Formula & Symmetry & Theory & Modulus of rigidity [GPa] & Elastic modulus [GPa] \\
\hline
Dy2S3 & Pnma & r2SCAN meta-GGA & 42 & 108 \\
Y$_{7}$TiGeW$_{7}$O$_{32}$ & P1, #1 & r2SCAN+U & 65 & 171 \\
Co7Pt3 & C2/m & r2SCAN meta-GGA & 95 & 247 \\
IrB$_{2}$ & Pmmn, #59 & r2SCAN meta-GGA & 107 & 286 \\
Al5As3S3 & Pc & r2SCAN+rVV10 & 32 & 81 \\
GeSiSe$_{4}$ & P-42m, #111 & r2SCAN+rVV10 & 13 & 34 \\
CuGa & Pnma & r2SCAN meta-GGA & 38 & 101 \\
MoAs$_{2}$Te$_{2}$ & P3m1, #156 & r2SCAN+rVV10 & 21 & 51 \\
HfSn2 & P6222 & r2SCAN meta-GGA & 63 & 157 \\
LiBiO$_{4}$H$_{2}$ & Pm, #6 & r2SCAN+D4 & 28 & 72 \\
SnZnLi$_{2}$Se$_{2}$S$_{2}$ & P2$_{1}$, #4 & r2SCAN meta-GGA & 18 & 46 \\
Co3Ni2Pd & C2/m & r2SCAN meta-GGA & 91 & 240 \\
AcCsO$_{2}$ & P6$_{3}$/mmc, #194 & r2SCAN+rVV10 & 27 & 72 \\
Hg$_{2}$Mg$_{2}$Ag$_{3}$Tl$_{5}$Na$_{2}$S$_{14}$ & P2$_{1}$, #4 & r2SCAN meta-GGA & 12 & 34 \\
Nb2CoAl3 & P63/mmc & r2SCAN meta-GGA & 102 & 253 \\
Ag2Ti4O9 & P-1 & DFT (PBEsol) & 33 & 86 \\